Calculated properties

Calculations on trigonal CSi3 (#143) with PBE yield an enthalpy of formation of 0.17 eV/atom.

Calculations on C40 TaSi2 (P6222) with PBEsol (remark: doubtful: it includes the strain energy of another functional's geometry) yield an enthalpy of formation of -0.57 eV/atom. When it is measured, the formation enthalpy is -119.3 kJ/mol (hexagonal).

With r²SCAN, we obtain for GaAlAsSb (P3m1) (remark: doubtful: it includes the strain energy of another functional's geometry) an enthalpy of formation of -0.36 eV/atom.

With PET-OMAD-S (machine-learned potential), we obtain for orthorhombic MgCdHgTe3 (#44) an enthalpy of formation of -0.44 eV/atom.

With PBEsol, we obtain for orthorhombic PZT 50/50 (#25) (remark: doubtful: it includes the strain energy of another functional's geometry) an enthalpy of formation of -2.43 eV/atom.

Calculations on epsilon-AuSn2 with PBE yield an enthalpy of formation of -0.14 eV/atom. In experiments on AuSn2 (Pbca), the formation enthalpy is -42.43 kJ/mol (ε, 273 K).

With rev-vdW-DF2, we obtain for a 2D sheet of rhombohedral Mo4Se7S (#160) (number of layers: 1) (remark: doubtful: it includes the strain energy of another functional's geometry) an enthalpy of formation of -0.65 eV/atom.

With PBEsol, we obtain for Ti4Pt4Sn3Pb (P-43m) an enthalpy of formation of -0.77 eV/atom.

With PBE+D3(BJ), we obtain for monoclinic HfZrSe4 (#12) an enthalpy of formation of -1.34 eV/atom.

Calculations on a 2D sheet of α-bismuth selenide (number of layers: 1) with LDA (remark: doubtful: it includes the strain energy of another functional's geometry) yield an enthalpy of formation of -0.30 eV/atom.

Calculations on trigonal lanthanum lutetium oxide (#156) with PBEsol yield an enthalpy of formation of -3.51 eV/atom.

Calculations on rhombohedral RuCoPd2Si8 (#166) with r²SCAN yield an enthalpy of formation of -0.28 eV/atom.